{"formula": "Si", "case": "Ar_{i}, most stable configuration on the diffusion path", "xc": "r2SCAN", "remark": "a rival form or path lies close; this method missed its lab check", "elastic dipole P at charge 0, with Pij = P δij (positive for expansion of the host) [eV]": 15.1}
{"formula": "zinc-blende SiGe", "case": "Mn_{i}, ordered phase of the alloy, lowest-energy point on the hopping path", "xc": "PBEsol", "remark": "not checked against measurements", "triply degenerate eigenvalue of the elastic dipole tensor (q = +1, EF = Ev, > 0 for dilatation of the crystal) [eV]": 3.1}
{"formula": "CsCl-type NiAl", "case": "Au_{Al}", "xc": "PBEsol", "remark": "not checked against measurements", "elastic dipole P, with Pij = P δij (positive for expansion of the host) [eV]": 4.7}
{"formula": "CsCl-type RuAl", "case": "Ga_{Ru}", "xc": "RPBE", "remark": "not checked against measurements", "elastic dipole P, with Pij = P δij (positive for expansion of the host) [eV]": 4.0}